Calculated properties

formula	symmetry	case	functional	remark	result	measured
GaCo$_2$Y$_3$	P4/mmm	-	HSE03	-	lowest optical phonon frequency at Γ (imaginary shown as negative) 83.91 cm^-1	-
SnAlMn	Pnma	(001) biaxial strain, ε = -0.8%	HSE06	-	lowest optical phonon frequency at Γ (imaginary shown as negative) 102.7 cm^-1	-
BaAu2PbTe4	I222	on the lattice of BaAu2GeTe4	PET-MAD-S 1.6 (machine-learned potential)	doubtful: it relaxed to a cell whose proportions differ from the given one's by over 8%	lowest optical phonon frequency at Γ (imaginary shown as negative) 13.25 cm^-1	-
MgFeNi2C	P4/mmm	-1.5% uniaxial strain along [100]	PBEsol	-	lowest optical phonon frequency at Γ (imaginary shown as negative) 106.8 cm^-1	-
S	P3221	+2.4% shear strain between [1-100] and [11-20]	r²SCAN+D3(BJ)	-	lowest optical phonon frequency at Γ (imaginary shown as negative) 21.97 cm^-1	-
In2Te	R-3m	-	PBEsol	-	lowest optical phonon frequency at Γ (imaginary shown as negative) 46.80 cm^-1	-
AgNi$_5$	P4/mmm	-	PBEsol	-	lowest optical phonon frequency at Γ (imaginary shown as negative) 90.36 cm^-1	-
ReMoS$_3$Te	P3m1	-	HSE06+D3(BJ)	-	lowest optical phonon frequency at Γ (imaginary shown as negative) 34.09 cm^-1	-
ordered Mg$_{0.5}$Hg$_{0.5}$O	R$\bar{3}$m	+2% uniaxial deformation along [1$\bar{1}$00]	r²SCAN	-	lowest optical phonon frequency at Γ (imaginary shown as negative) 129.0 cm^-1	-
RuPbTeO$_6$	P312	-	SevenNet-0 (machine-learned potential)	-	lowest optical phonon frequency at Γ (imaginary shown as negative) 68.41 cm^-1	-
Ga$_5$In$_3$P$_2$As$_6$	R3m	P = 3 GPa	PBEsol	-	lowest optical phonon frequency at Γ (imaginary shown as negative) 24.63 cm^-1	-
Zr3SSeTe4	P3m1	+2% biaxial strain in the (0001) plane	rVV10	-	lowest optical phonon frequency at Γ (imaginary shown as negative) 18.73 cm^-1	-
Zn$_6$SeTe$_5$	Pmm2	-	PBEsol	-	lowest optical phonon frequency at Γ (imaginary shown as negative) 37.80 cm^-1	-
GaIn$_2$AsPSb	Cm	sheared by +1.12% between the [100] and [010] axes	PBEsol	-	lowest optical phonon frequency at Γ (imaginary shown as negative) 45.56 cm^-1	-
In5AlP4As2	P3m1	-	r²SCAN	-	lowest optical phonon frequency at Γ (imaginary shown as negative) 33.38 cm^-1	-
SnPbSSe	R3m	(0001) biaxial strain, ε = +1.6%	PET-OMat-S (machine-learned potential)	-	lowest optical phonon frequency at Γ (imaginary shown as negative) -43.68 cm^-1	-
ZnCa$_2$O$_3$	Immm	-	LDA	-	lowest optical phonon frequency at Γ (imaginary shown as negative) -149.1 cm^-1	-
magnesium orthotitanate	C2/m	-	PBEsol	-	lowest optical phonon frequency at Γ (imaginary shown as negative) -178.4 cm^-1; relative permittivity ε$_r$ (electronic contribution, averaged over directions) 4.197; direction-averaged n(0) 2.049	Mg2TiO4 (cubic, Fd-3m): refractive index = 1.959 (at 589 nm)
SnAs$_4$Se$_7$	P$\bar{3}$m1	-	r²SCAN+rVV10	-	lowest optical phonon frequency at Γ (imaginary shown as negative) -40.98 cm^-1	-
Cu$_2$Ta	P6/mmm	-	HSE06	-	lowest optical phonon frequency at Γ (imaginary shown as negative) 99.26 cm^-1	-
Y$_2$SeH$_4$	R$\bar{3}$m	with the lattice vectors of Y$_2$SH$_4$	PBEsol	-	lowest optical phonon frequency at Γ (imaginary shown as negative) 123.9 cm^-1	-
SrLiP	P$\bar{6}$m2	(11$\bar{2}$0) plane strained biaxially by +2.4%, remaining dimensions unchanged	PBEsol	-	lowest optical phonon frequency at Γ (imaginary shown as negative) 106.6 cm^-1	-
Cs$_3$PS$_3$	R3m	-1.5% uniaxial deformation along [1$\bar{1}$00]	r²SCAN	-	lowest optical phonon frequency at Γ (imaginary shown as negative) 41.77 cm^-1; relative permittivity ε$_r$ (electronic contribution, averaged over directions) 3.710; direction-averaged n(0) 1.926	-
IrTi	Pmma	-	PBEsol	-	lowest optical phonon frequency at Γ (imaginary shown as negative) 47.34 cm^-1	-
Ga$_4$HgAs$_4$S	R3m	-	PBEsol	-	lowest optical phonon frequency at Γ (imaginary shown as negative) 27.05 cm^-1; mean phonon thermal conductivity κ$_{ph}$ at a temperature of 300 K 5.909 W m⁻¹ K⁻¹; lattice thermal conductivity κ$_⊥$ (normal to c) at 300 K 7.859 W m⁻¹ K⁻¹; mean κ$_{lat}$ of the monoisotopic crystal at T = 300 K 5.977 W m⁻¹ K⁻¹	-
AgNb$_2$C	R$\bar{3}$m	-	SevenNet-0 (machine-learned potential)	-	lowest optical phonon frequency at Γ (imaginary shown as negative) 69.17 cm^-1	-
CSe	Pnma	P = 0.5 GPa	rVV10	-	lowest optical phonon frequency at Γ (imaginary shown as negative) -63.47 cm^-1	-
Na2HfBrI5	I4mm	-	PBEsol	-	lowest optical phonon frequency at Γ (imaginary shown as negative) -25.71 cm^-1; relative permittivity ε$_r$ (electronic contribution, averaged over directions) 3.784; direction-averaged n(0) 1.945; birefringence Δn (n$_e$ − n$_o$) -0.078	-
Ag$_4$Au	I4/m	-	PET-OMat-S (machine-learned potential)	-	lowest optical phonon frequency at Γ (imaginary shown as negative) 79.93 cm^-1	-
Zn$_2$CdS$_2$Se	C222	(001) biaxial strain, ε = +0.5%	PET-MAD-S 1.6 (machine-learned potential)	-	lowest optical phonon frequency at Γ (imaginary shown as negative) 35.75 cm^-1	-
Mg3HgS4	Cmmm	+1.8% shear strain between [100] and [010]	r²SCAN	-	lowest optical phonon frequency at Γ (imaginary shown as negative) 64.37 cm^-1	-
Pb4Sb2O	I4/mmm	-	PBEsol	-	lowest optical phonon frequency at Γ (imaginary shown as negative) -114.6 cm^-1	-